hcp Ni (space group P63/mmc), no spin
functional: vdW-DF-cx
remark: doubtful: it includes the strain energy of another functional's geometry
energy relative to the ferromagnetic start: 51.53 meV per Ni atom

Na2NiCl4 (space group I41/amd), no spin
functional: DFT (PBE)
remark: doubtful: it includes the strain energy of another functional's geometry
energy relative to the ferromagnetic start: 596.7 meV per Ni atom

BaNi2PAs (space group P4mm), spins alternating (100) planes
functional: TPSS
remark: doubtful: it includes the strain energy of another functional's geometry
energy relative to the ferromagnetic start: 8.62 meV per Ni atom

AuNi2 (space group I4/mmm, No. 139), AFM, alternating (110) planes
functional: LAK
remark: doubtful: it includes the strain energy of another functional's geometry
energy relative to the ferromagnetic start: 92.87 meV per Ni atom

CdNi2O4 (space group Fd-3m, No. 227), NSP calculation
functional: WC
remark: doubtful: it includes the strain energy of another functional's geometry
energy relative to the ferromagnetic start: 84.71 meV per Ni atom

SrNiO2 (space group Cmcm, No. 63), NSP calculation
functional: DFT (PBEsol)
energy relative to the ferromagnetic start: 14.49 meV per Ni atom

Ni2H (space group R-3m), no spin
functional: DFT (PBE)
energy relative to the ferromagnetic start: 2.77 meV per Ni atom

NiHgF3 (space group Pm-3m, No. 221), AFM, alternating (111) planes
functional: BLYP+U
remark: doubtful: it includes the strain energy of another functional's geometry
energy relative to the ferromagnetic start: 8.62 meV per Ni atom

spinel MgNi2O4, NSP calculation
functional: r2SCAN meta-GGA
remark: doubtful: it includes the strain energy of another functional's geometry
energy relative to the ferromagnetic start: 410.0 meV per Ni atom

Pd2Ni3 (space group Immm, No. 71), NSP calculation
functional: DFT-LDA
remark: doubtful: it includes the strain energy of another functional's geometry
energy relative to the ferromagnetic start: -9.06 meV per Ni atom

L10 NiAu, NSP calculation
functional: DFT (PBEsol)
remark: doubtful: it includes the strain energy of another functional's geometry
energy relative to the ferromagnetic start: 1.29 meV per Ni atom

NiWO4 (space group P2/c, No. 13), AFM, alternating (100) planes
functional: BLYP
remark: doubtful: it includes the strain energy of another functional's geometry
energy relative to the ferromagnetic start: -29.81 meV per Ni atom

PtPdNi2 (space group Cm, No. 8), AFM, alternating (100) planes
functional: LAK
remark: doubtful: it includes the strain energy of another functional's geometry
energy relative to the ferromagnetic start: 178.8 meV per Ni atom

PtNi5 (space group Cmmm, No. 65), AFM, alternating (100) planes
functional: DFT (PBEsol)
remark: doubtful: it includes the strain energy of another functional's geometry
energy relative to the ferromagnetic start: 33.95 meV per Ni atom

PdNiAg2 (space group Pmmm), spins alternating (001) planes
functional: DFT (PBEsol)
remark: doubtful: it includes the strain energy of another functional's geometry
energy relative to the ferromagnetic start: -3.41 meV per Ni atom

Li3Ni4NbO8 (space group C2/m, No. 12), NSP calculation
functional: TPSS
remark: doubtful: it includes the strain energy of another functional's geometry
energy relative to the ferromagnetic start: 200.3 meV per Ni atom

Pd3Ni4 (space group R-3m), no spin
functional: DFT (PBEsol)
energy relative to the ferromagnetic start: 71.11 meV per Ni atom

NiHfO3 (space group R-3, No. 148), NSP calculation
functional: SCAN
remark: doubtful: it includes the strain energy of another functional's geometry
energy relative to the ferromagnetic start: 1928 meV per Ni atom

Pd4Ni3 (space group R-3m, No. 166), AFM, alternating (11-20) planes
functional: r2SCAN meta-GGA
remark: doubtful: it includes the strain energy of another functional's geometry
energy relative to the ferromagnetic start: 86.15 meV per Ni atom

Ag3CdNiSe4 (space group P-43m, No. 215), NSP calculation
functional: RPBE
remark: doubtful
energy relative to the ferromagnetic start: 79.87 meV per Ni atom

PdPtNi6 (space group Pmm2), spins alternating (100) planes
functional: r2SCAN meta-GGA
remark: doubtful: it includes the strain energy of another functional's geometry
energy relative to the ferromagnetic start: 92.80 meV per Ni atom

NiCO3 (space group R-3c), no spin
functional: r2SCAN meta-GGA
energy relative to the ferromagnetic start: 1558 meV per Ni atom

PdNi2 (space group I4/mmm, No. 139), AFM, alternating (110) planes
functional: WC
remark: doubtful: it includes the strain energy of another functional's geometry
energy relative to the ferromagnetic start: 58.83 meV per Ni atom

ordered CsNiCl1.5I1.5 (space group Cm, No. 8), NSP calculation
functional: vdW-DF
energy relative to the ferromagnetic start: 599.9 meV per Ni atom